According to r²SCAN+rVV10, SnZrSi2Se6 (space group P-31c, #163) has a hole mass in the heaviest direction of 1.90 mₑ, a holes' distance to the next band at their edge of 0.30 eV, a holes' least distance to the next band, among the states near their edge of 0.00 eV and a distance from the holes' edge to the other spin's of 0.00 eV.